At the LAK on r2SCAN geometries level, an O atom (bonded to 2 In, 1 Ga and 1 Zn; 3.05 Å from the defect) at an O vacancy (charge +2; the missing O was bonded to 1 In and 2 Ga; nearest metals Ga at 2.2 Å, In at 2.5 Å, Ga at 2.7 Å, Ga at 3.2 Å and In at 3.7 Å) in a-InGaZnO₄ (cooling rate 3 K/ps) (remark: such values missed their lab check; a learned potential made the glass; includes a lasting rearrangement of the glass; the sign means little, as η is near 1) shows a C_Q(¹⁷O) of 2.70 MHz.